According to HSE06, the (001) face of silicon disulfide (SiS2) (P2_1/c) (top layer 2 S, then S, from the bulk band edges) has an electron affinity of 3.0 eV.
According to r2SCAN+rVV10, NaAlTe2(100) (I4/mcm) (top layer Te, then NaAl, from the bulk band edges) has an electron affinity of 4.1 eV.
According to r2SCAN+rVV10, the (110) surface of Rb4P21I (Cmcm) (ending in half a plane of P over I, from the bulk band edges) has an electron affinity of 3.5 eV.
At the r²SCAN level, rock-salt chromium mononitride(210) (Fm-3m) (top layer CrN, then CrN, from the bulk band edges) shows an electron affinity of 3.9 eV.
At the r²SCAN level, AgGaSeS(110) (I2_12_12_1) (top layer Se, then AgGa, from the bulk band edges) shows an electron affinity of 4.6 eV.
At the HSE06 level, LiTbSe2(10-14) (R-3m) (top layer LiTbSe2, then LiTbSe2, from the bulk band edges) (remark: 4f levels left out) shows an electron affinity of 3.2 eV.
According to r²SCAN, AuGeP(100) (C2) (top layer P, then Ge, from the bulk band edges) has an electron affinity of 4.7 eV.
At the r²SCAN level, Ge2ON2(110) (Cmc2_1) (top layer GeN, then O, from the bulk band edges) shows an electron affinity of 3.9 eV.
According to r2SCAN+U, the (0001) surface of NiSb3(PO4)6 (R3) (ending in Sb over 3 O, from the bulk band edges) has an electron affinity of 6.7 eV.
According to HSE06, K6MgO4(11-20) (P6_3mc) (top layer K, then KO, from the bulk band edges) (remark: The ionisation energy lies outside the usual range, so it may be wrong) has an electron affinity of -0.9 eV.
At the r²SCAN level, the (10-1) surface of HfZrO4 (P21) (ending in 2 O over O, from the bulk band edges) shows an electron affinity of 1.6 eV.
According to HSE06, the (100) surface of SrCaTi2O6 (Pmc21) (ending in CaO over O, from the bulk band edges) has an electron affinity of 1.2 eV.
At the HSE06 level, tetragonal calcium titanium oxide perovskite(001) (top layer TiO2, then CaO, from the bulk band edges) shows an electron affinity of 3.4 eV.
At the HSE06 level, Ag2In2Te3S(001) (C2) (top layer Ag, then Te, from the bulk band edges) shows an electron affinity of 4.4 eV.
According to HSE06, SrCaO2(10-17) (R-3m) (top layer half a plane of Sr, then O, from the bulk band edges) has an electron affinity of -0.9 eV.
According to HSE06, the (001) surface of Na2O2·8H2O (C2/c) (ending in OH (out of O2H3) over O2H3, from the bulk band edges) has an electron affinity of 0.3 eV.